Computed values

According to PBE, As1 Co1 Fe1 (Pnma) has a maximum on-site magnetic moment of 1.98 Bohr magnetons, a magnetization of 0.67 T, a magnitude of the spin polarisation P at the Fermi energy of 42 % and an E(lowest non-FM order) − E(FM) of 65.6 meV per magnetic atom.
At the r2SCAN level, B1 Ca1 Cu1 O4 (Pmma) (remark: the magnetic order is undecided) shows a maximum on-site magnetic moment of 0.27 Bohr magnetons, a magnetization of 0.06 T, a magnitude of the spin polarisation P at the Fermi energy of 52 % and an E(lowest non-FM order) − E(FM) of 0.0 meV per magnetic atom.
According to r2SCAN, C4 Hg1 Mn1 N4 S4 (I-4) has a maximum on-site magnetic moment of 3.93 Bohr magnetons, a magnetization of 0.00 T and an E(lowest non-FM order) − E(FM) of -1 meV per magnetic atom.
According to r2SCAN, La3Mn2Fe2Si4 (I-4m2) has a maximum on-site magnetic moment of 3.44 Bohr magnetons, a magnetization of 0.14 T and a magnitude of the spin polarisation P at the Fermi energy of 7 %.
At the r2SCAN level, FeCo3Pt (Cm) shows a maximum on-site magnetic moment of 3.08 Bohr magnetons, a magnetization of 1.73 T, a magnitude of the spin polarisation P at the Fermi energy of 67 % and an E(lowest non-FM order) − E(FM) of 117 meV per magnetic atom.
At the r2SCAN level, Fe1 La2 N5 Re1 (P4/mcc) shows a maximum on-site magnetic moment of 2.12 Bohr magnetons, a magnetization of 0.22 T, a magnitude of the spin polarisation P at the Fermi energy of 52 % and an E(lowest non-FM order) − E(FM) of 57 meV per magnetic atom.
At the r2SCAN level, Bi1 Co2 La1 O6 (P4mm) shows a maximum on-site magnetic moment of 2.63 Bohr magnetons, a magnetization of 0.00 T and an E(lowest non-FM order) − E(FM) of -264 meV per magnetic atom.
According to r2SCAN+U, Cr3 O8 W1 (Immm) has a maximum on-site magnetic moment of 2.29 Bohr magnetons, a magnetization of 0.76 T, a magnitude of the spin polarisation P at the Fermi energy of 100 % and an E(lowest non-FM order) − E(FM) of 5 meV per magnetic atom.